First-principles data

PBEsol predicts that Ni2AuAl in P4/mmm has a bulk modulus of 185 GPa.

TASK gives CaFeTeO6 in P312 (spins parallel) a computed band gap of 0.0 eV.

PBEsol predicts that Fe2Pt7 in P-31m (+1.5% uniaxial strain along [0001]) has a unit-cell edge length a of 4.724 Å, a lattice parameter c of 6.757 Å, a volumetric mass density of 18.78 g/cm3, a mean nearest-neighbour distance of 2.685 Å, a minimum first-shell coordination distance d_min of Fe of 2.683 Å and a longest Fe bond length in the first coordination shell of 2.728 Å.

PET-OMat-S (machine-learned potential) predicts that Ba3Ag3Cd2InGe6 in No. 22 has a lowest zone-center optical phonon frequency (negative if imaginary) of 31.55 cm^-1.

PBEsol gives Cu3GaS6 in No. 65 (remark: doubtful) a mean nearest-neighbour distance of 2.291 Å, a unit-cell edge length a of 9.547 Å, a unit-cell parameter b of 10.19 Å, a lattice parameter c of 3.552 Å and a ⟨d_NN⟩ (Ga site, 8-fold coordination) of 2.744 Å.

HSE06 predicts that ZnB2GeO6 in No. 148 has a computed lowest direct bandgap of 6.188 eV.

PBEsol gives Sc2FeCo3 in No. 166 a formation energy per atom of -0.4 eV per atom.

HSE06 gives PbHgS2 in P21/m (remark: doubtful: it includes the strain energy of another functional's geometry) a formation energy per atom of -0.3 eV per atom.

SCAN predicts that La3AuGa5 in No. 189 has a density of states within about 0.2 eV of the Fermi energy of 0.458 states/eV per atom.

r2SCAN gives La4Ir3Zn in No. 25 (uniaxially strained by +4.5% along [100], zero transverse strain) a computed band gap of 0.0 eV.

PBEsol predicts that FeCo2S4 in No. 12 has a magnetic moment of 0.2 μB per atom.

TASK predicts that MgScNO in No. 57 (at 4.5 GPa) has an electron effective mass of 0.68 m_e.